DFT results

ordered Sn0.5Si0.5C (P3m1) (38% unlike-species pairs, P3m1 ordering) was studied in r²SCAN+rVV10, where its calculated band gap equals 1.58 eV.